Simulation summary

When LaZn3C2 (space group P6/mmm) is calculated with r²SCAN+rVV10 (remark: doubtful), the density of states within about 0.2 eV of the Fermi level is 0.338 states/eV per atom.
When tin antimonide (space group Pmna, No. 53) is calculated with DFT-PBEsol, the lattice constant a is 6.002 Å, the lattice constant b is 11.76 Å, the lattice constant c is 3.131 Å, the density is 7.230 g/cm³, the mean distance to the nearest neighbour is 3.060 Å and the shortest distance from Sn to its first shell of neighbours is 3.039 Å. Measurements on SnSb (B1, Fm-3m) find a density of 6.94 g/cm³.
We ran AM05 on PdNi (space group P-6m2, No. 187) ((10-10) in-plane biaxial strain of +0.75%) and found that its density of states within about 0.2 eV of the Fermi level is 1.961 states/eV per atom, its mean Fermi velocity is 2.053 10⁵ m/s, its spin polarisation near the Fermi level is -81.26 %, its largest spin moment on one atom is 0.817 μB, its energy relative to the unstrained cell is 1.324 meV/atom and its mean in-plane stress, positive in tension is 2.221 GPa.
When 2H-molybdenum(IV) telluride (space group P63/mmc, No. 194) (uniaxially strained by -1% along [11-20]) is calculated with rev-vdW-DF2, the energy relative to the unstrained cell is 0.996 meV/atom and the uniaxial stress, positive in tension is -1.214 GPa.